First-principles data

We ran HSE06 + Boltzmann transport with a constant relaxation time on gold (r2SCAN-optimized geometry) (remark: the same calculation in r2SCAN missed its lab check on Hall coefficients for a constant mean free path) and found that its ordinary weak-field Hall coefficient at 295 K (negative if electron-like) is -0.791 ×10⁻¹⁰ m³/C. When an O atom (of a hydroxyl; neighbours In at 2.17 Å (which has 5 O), In at 2.32 Å (6 O), In at 2.37 Å (6 O); H at 0.978 Å; 0.98 Å from the defect) at interstitial H (charge -1; as a hydroxyl; nearest metals In at 2.6 Å, In at 2.7 Å, In at 2.8 Å, In at 2.9 Å and In at 3.1 Å) in amorphous InGaO_x (In/Ga = 3/1) is calculated with r²SCAN (remark: not checked against measurements; a learned potential made the glass; it may ionize in a larger cell; metals trap two of the electrons, and in HSE06 such forms are almost never as stable as charge +1; without the cell's charged background, about 0.2 eV higher per unit of positive charge; with the core hole its sign may differ), the initial-state O 1s binding-energy shift (relative to its element's mean in the defect-free film) is 1.10 eV and the initial-state O 1s binding-energy shift (relative to the same atom without the defect) is 0.92 eV. We ran optB88-vdW//rev-vdW-DF2 on the surface reaction cyclo[C(CHCH)CHCHCHCH](ads) → cyclo[C(CHCH)CCHCHCH](ads) + H(ads) on Rh(211) (remark: the same calculation in rev-vdW-DF2 missed its lab check) and found that its activation barrier from the adsorbed reactant is 0.70 eV. When the process WOS(g) + e⁻ → WO(g) + S⁺(g) + 2e⁻ is calculated with r²SCAN-D4//ωB97X-D3(BJ) (remark: not checked against measurements; a ground state's spin is unsure), the thermochemical threshold energy at 0 K is 15.78 eV. We ran r²SCAN on a Zn atom (neighbours O at 1.86, 1.98, 2.03 and 2.15 Å; H at 1.75 Å; nearest metal Zn at 3.04 Å; 1.75 Å from the defect) at interstitial H (charge 0; as H on metal; nearest metals Zn at 1.7 Å, In at 2.1 Å, Zn at 3.0 Å, Zn at 3.3 Å and In at 3.4 Å) in amorphous InZnO_x (In/Zn = 2/1) (remark: a learned potential made the glass; the structure isn't a minimum in HSE06; the isotropic part lacks core polarization; this form is never the stable one in HSE06) and found that its isotropic ⁶⁷Zn hyperfine coupling is -76.0 MHz, its principal ⁶⁷Zn hyperfine value (smallest in size) is -62.0 MHz, its principal ⁶⁷Zn hyperfine value (middle in size) is -68.0 MHz and its principal ⁶⁷Zn hyperfine value (largest in size) is -97.0 MHz. When the reaction GeH4(g) → GeH3* + H* (dissociative adsorption; GeH3 goes to the Si atom and H to the As atom) at the two atoms of one dimer (bare Si and bare As) on clean silicon (001) surface with a 2×1 reconstruction (2.36 nm² supercell) is calculated with r²SCAN+rVV10, the zero-point correction to the activation barrier (from the adsorbed state) is -0.08 eV, the zero-point correction to the transition-state energy (relative to the separated reactants) is -0.09 eV and the zero-point correction to the adsorption energy before reaction is -0.01 eV. When C lattice sites left vacant at random in tungsten monocarbide (P-6m2, #187) (c = 5.9/100 per lattice site, or 12% relative to C sites only) is calculated with GGA-PBEsol, the root-mean-square displacement of the atoms from their lattice sites is 0.03 Å and the largest principal strain against the perfect crystal at equal volume (in any cell, uncertain by up to 2 points) is 0.6 %. We ran ωB97M-V//ωB97X-D3(BJ) on gas-phase NbBr2 fragmenting into NbBr and atomic bromine (remark: not checked against measurements) and found that its bond dissociation energy at 0 K is 4.23 eV.